Calculated properties

Mn2ZnGa in P4/mmm, neutral B interstitial, 32-atom cell, from the pure elements by MACE-MPA-0 (machine-learned potential) -> formation energy 0.35 eV
cubic intermetallic TaRu<sub>2</sub>Fe in Fm-3m, neutral Ru<sub>Ta</sub> center, 32-atom supercell, elemental reference states by r2SCAN meta-GGA -> formation energy 2.46 eV